First-principles data

RPBE//rev-vdW-DF2 run on platinum silicide(101) slab (Pnma, No. 62), outer planes as cut: Pt/Pt/Pt2/Si at depths of 0.0/0.1/1.6/1.8 Å, axes: 5.7 × 3.6 × 6.0 Å (remark: not checked against measurements) finished: vacuum work function = 4.4 eV [measured: PtSi (Pnma): work function = 5.4 eV (300 K)]
r2SCAN meta-GGA run on O_i in a-In-Ga-O (In:Ga = 1:1), at a site where it rests at charge 0 as a peroxide ion, with O bonded to Ga at 1.95 Å, and O bonded to Ga at 1.92 Å, Ga at 1.96 Å (remark: a learned potential made the glass; not checked against measurements, and a related check on crystals missed; a single hole may be bound too weakly; one site in one model) finished: correlation energy U = 0.14 eV
BEEF-vdW on rev-vdW-DF2 geometries run on bare W(110) surface, ordered monolayer of the carboxylic acid C19H38O2 (R-COOH → RCOO* + ½ H2, R = octadecyl), 3.54 × 10¹⁴ molecules/cm², 1 per cell (remark: this kind of calculation missed its lab check; such changes were mostly too negative; a carboxylate has bent over, and binds through its carbon too) finished: coating-induced work function change = -0.99 eV
r2SCAN meta-GGA run on polar orthorhombic (Pca21) Hf0.5Zr0.5O2 with S on 3.12% of the anion sites, mechanically free, single Hf16Zr16O62S2 SQS, monodomain, long axis as 1, polarization as 3, sign of P taken from the fluorite reference (remark: not checked against measurements) finished: elastic stiffness C11 = 366 GPa, elastic stiffness C22 = 368 GPa, elastic stiffness C33 = 354 GPa, elastic stiffness C23 = 125 GPa, elastic stiffness C13 = 104 GPa, elastic stiffness C12 = 149 GPa